Calculated properties

Crystal, Case, Method, Remark, C_Q(⁷¹Ga) [MHz]
amorphous InGaZnO4 (cooled at 3 K/ps), "Ga atom (bonded to 4 O; to 5 O without the defect; 2.14 Å from the defect) at an O vacancy (charge +2; the missing O was bonded to 2 Ga and 2 Zn; nearest metals Ga at 2.1 Å, Zn at 2.2 Å, Zn at 2.3 Å, Ga at 2.3 Å and In at 3.4 Å)", HSE06 on r2SCAN geometries, such values missed their lab check; a learned potential made the glass, 22.4